KMnAs2O7 [P-1] was studied in r2SCAN+U, where its electron density of states mass equals 3.2 m_e, its effective density of conduction states at 300 K equals 1.4e+20 per cm³, its distance to the next conduction band of its spin equals 1.84 eV, its hole mass equals 7.3 m_e, its hole density of states mass equals 8.2 m_e and its effective density of valence states at 300 K equals 5.9e+20 per cm³.